Computed values

| Formula | System | Theory | Remark | Quadrupole coupling constant of ⁶⁷Zn [MHz] | Nuclear quadrupole coupling asymmetry η | Atomic spin population (Voronoi partitioning) [electrons] | Spin-up minus spin-down s occupation in the atom's PAW sphere [electrons] | Atomic p spin population ρ_p (PAW sphere) [electrons] | Integrated d spin density inside the atomic PAW sphere [electrons] |
|---|---|---|---|---|---|---|---|---|---|
| ZnO (zinc oxide) | Na_Zn-Va_O pair, charge 0, spin 1/2, about Cs symmetry, nucleus: Zn with 3 O at 1.93 to 1.94 Å, with the most spin, mean of 2 alike | HSE06 | this charge is never the stable one | 39.8 | 0.10 | 0.192 | 0.025 | 0.032 | 0.007 |